formula, space group, case, method, remark, result
amorphous In-Ga-Zn oxide (In:Ga:Zn = 1:3:2), -, "O atom (bonded to 3 Ga; 3.73 Å from the defect) at interstitial H (charge +1; as a hydroxyl; nearest metals Ga at 2.5 Å, In at 2.6 Å, Zn at 2.7 Å, Ga at 2.9 Å and Ga at 3.3 Å)", LAK on r2SCAN geometries, such values missed their lab check; a learned potential made the glass, C_Q (e²qQ/h) of ¹⁷O 4.70 MHz
diamond cubic Si, Fd-3m, "interstitial Cl, in the lowest form on its migration path", DD-r2SCAN, the same calculation in r2SCAN missed its lab check, "relaxation volume ΔV_rel of the +1 charge state, Fermi energy at the valence band edge 20.9 Å3; charge-state +1 relaxation volume, Fermi level pinned to the conduction band edge 18.2 Å3"
hydroxylated monoclinic HfO2(-111) with 2.3 terminal and 2.3 bridging OH/nm², -, "reaction O-H* + TiCl4 → O-TiCl3* + HCl (first ligand exchange), 1.31 nm² cell", r2SCAN+rVV10, not checked against measurements, "adsorption energy before reaction, E(adsorbed) − E(separated) -1.90 eV; reaction energy with both reactants and products at infinite separation -1.79 eV; ΔE_rxn from the separated reactants to the adsorbed products, prior to desorption -2.16 eV; ΔE_des of the gaseous product 0.36 eV"
gaseous Mo(NtBu)(NH2)2, -, name: diamido(tert-butylimido)molybdenum, r2SCAN-D4//ωB97X-D3(BJ), not checked against measurements, vertical photodetachment energy of the anion 0.64 eV
CH3C(CH)CHC(CH3)CH2O* → CH3C(C)CHC(CH3)CH2O* + H* on Ru(0001), -, -, optB88-vdW//rev-vdW-DF2, not checked against measurements, reaction energy at infinite separation of the adsorbed species -0.36 eV
reaction Al(CH3CH(CH2)CH3)(N(CH3)2)* → Al(N(CH3)2)* + CH3CH(CH2)CH3* on Al-terminated Al3Ti(110), -, -, harmonic transition-state theory on r2SCAN+rVV10//rev-vdW-DF2, the same calculation in rev-vdW-DF2 missed its lab check on barriers; a lower minimum than the products' lies just after the saddle, "log10 of the reverse rate coefficient in s⁻¹ per surface site at 300 °C, for unit coverages of the reacting species 13.1"
amorphous phase of In-Ga-Zn-O with 3:1:2 cation stoichiometry, -, "Zn atom (bonded to 4 O; 3.04 Å from the defect) at interstitial H (charge -1; as a hydroxyl; nearest metals Zn at 2.4 Å, Zn at 2.4 Å, Zn at 2.5 Å, In at 2.8 Å and In at 2.9 Å)", r²SCAN, "not checked against measurements; a learned potential made the glass; metals trap two of the electrons, and in HSE06 such forms are almost never as stable as charge +1; without the cell's charged background, about 0.2 eV higher per unit of positive charge; with the core hole its sign may differ", initial-state ΔBE(Zn 1s) vs. the Zn mean in the defect-free film -0.40 eV; initial-state Zn 1s core-level binding energy shift relative to the same atom in the defect-free structure -0.16 eV
Ir, Fm-3m, "Ag_Ir at the 1/2⟨110⟩ edge dislocation, Burgers vector 1/2⟨110⟩, line along ⟨112⟩, glide plane (111), one defect per 9.4 Å of line", PBEsol, -, "nearest-neighbor distance of Ag in the bulk 2.74 Å; Lowdin charge of Ag, bulk 0.51 e"